Task: estimate the PBE result for Sc2MnS4Cl2 (I4/mmm).
Answer: magnetization M 0.33 μ_B/atom

Task: estimate the LAK result for MoLu₂N₂O₂ (#187) (at a pressure of 2.5 GPa).
Answer: magnetization M 0.18 μ_B/atom

Q: What does PBEsol give for intermetallic CoFe (#25) ((001)-plane biaxial strain: -1%)?
A: The magnetization M is 2.11 μ_B/atom.
In the lab, unstrained CoFe (CuZn type, Pm-3m) shows a saturation moment per atom of 2.35 μB (0 K, ordered state).

Q: What does PBEsol give for Sr₂FeCuO₆ (strontium iron copper oxide) (#225) (+2.4% uniaxial deformation along [111], cell otherwise fixed)?
A: The magnetization M is 0.36 μ_B/atom.

Q: What does PBEsol give for CrTi₆C₄Nb (#187) (remark: doubtful: the run may have ended in a false, metastable or unconverged electronic or spin state)?
A: The magnetization M is 0.00 μ_B/atom.

Q: What does PW91 give for intermetallic MnFe (#221)?
A: The magnetization M is 1.47 μ_B/atom.

Q: What does PBEsol give for FeB₂ (iron diboride) (#191) (-2.4% [0001] uniaxial strain)?
A: The magnetization M is 0.16 μ_B/atom.

Q: What does PBE+U give for Na3LiFe4O8 (C2/m)?
A: The magnetization M is 0.00 μ_B/atom.

Q: What does PBE give for Nb2CrB2 (P4/mbm)?
A: The magnetization M is 0.00 μ_B/atom.

Q: What does r2SCAN give for Cs3RbV2F12 (P-4m2)?
A: The magnetization M is 0.11 μ_B/atom.

Task: estimate the optB86b-vdW result for VNCl (#65) (at a pressure of 6 GPa).
Answer: magnetization M 0.16 μ_B/atom

Task: estimate the LDA result for InFeO₃ (indium iron oxide) (#161) (ferromagnetic (0001) sheets with alternating magnetization) (remark: doubtful).
Answer: magnetization M 0.00 μ_B/atom

Task: estimate the PBE result for Mn₂TeSe (#156) (ferromagnetic configuration).
Answer: magnetization M 2.46 μ_B/atom

Q: What does r2SCAN give for CsCl-type RhGd (at a pressure of 4 GPa)?
A: The magnetization M is 3.46 μ_B/atom.
In experiments on RhGd (phase not stated) at ambient pressure, the saturation moment per atom is 3.3 μB (4.2 K).

Q: What does PBE+U give for Sc₃SiVO₉ (#173)?
A: The magnetization M is 0.00 μ_B/atom.

Task: estimate the r2SCAN result for L12 PtNi3 (Pm-3m).
Answer: magnetization M 0.70 μ_B/atom
When PtNi3 (Pm-3m) is measured, the saturation moment per atom is 0.415 μB (Cu3Au type, 0 K, ordered state).

Q: What does PBE give for Eu₂STe (#123) (-1% [001] uniaxial strain)?
A: The magnetization M is 3.49 μ_B/atom.

Task: estimate the PBEsol result for CaCrCl₅ (calcium chromium chloride) (#15) (ferromagnetic (001) sheets with alternating magnetization).
Answer: magnetization M 0.00 μ_B/atom

Q: What does r2SCAN give for HfWTi₂O₈ (hafnium tungsten titanium oxide) (#21)?
A: The magnetization M is 0.17 μ_B/atom.

Q: What does HSE06 give for Cs₂MnTe₂ (cesium manganese telluride) (#72)?
A: The magnetization M is 1.00 μ_B/atom.

Q: What does r2SCAN give for intermetallic PdNi (#221)?
A: The magnetization M is 0.58 μ_B/atom.

Q: What does PBE give for Y6CoBr10 (P-1) (-2% uniaxial strain along [100]) (remark: doubtful: the cells may differ in a second way, such as a distortion that only some of them made, so their differences needn't come from the stated change)?
A: The magnetization M is 0.06 μ_B/atom.

Task: estimate the PBEsol result for Mo₄FeS₈ (molybdenum iron sulfide) (#216) (lattice fixed to that of V₄FeS₈).
Answer: magnetization M 0.22 μ_B/atom

Task: estimate the PW91 result for NbTiV₂O₈ (niobium titanium vanadium oxide) (#44).
Answer: magnetization M 0.25 μ_B/atom

Task: estimate the r2SCAN result for CsLiCoF₄ (cesium lithium cobalt fluoride) (#123) (at a pressure of 3 GPa).
Answer: magnetization M 0.00 μ_B/atom

Task: estimate the r2SCAN result for Heusler AlMn₂V (remark: doubtful).
Answer: magnetization M 1.04 μ_B/atom
Measurements on it find a saturation moment per atom of 0.485 μB (L21, 5 K).

Task: estimate the PBE+U result for Rb₂MnSn₂O₆ (rubidium manganese tin oxide) (#20).
Answer: magnetization M 0.46 μ_B/atom

Task: estimate the PBEsol result for V₂TaMoO₈ (vanadium tantalum molybdenum oxide) (#65).
Answer: magnetization M 0.38 μ_B/atom

Task: estimate the PBE+U result for GdIr4Ge12 (Im-3).
Answer: magnetization M 0.41 μ_B/atom

Task: estimate the PBE+U result for GdZn₂Ge (gadolinium zinc germanide) (#62).
Answer: magnetization M 0.00 μ_B/atom

Task: estimate the PBEsol result for Ca₄Al₂Mn₂O₁₁ (calcium aluminum manganese oxide) (#123) (remark: not the ground state).
Answer: magnetization M 0.32 μ_B/atom

Task: estimate the PBE result for Mn₄N (tetramanganese nitride) (#221) (remark: doubtful).
Answer: magnetization M 0.27 μ_B/atom
Measurements on Mn4N (Pm-3m) find a saturation moment per atom of 0.194 μB.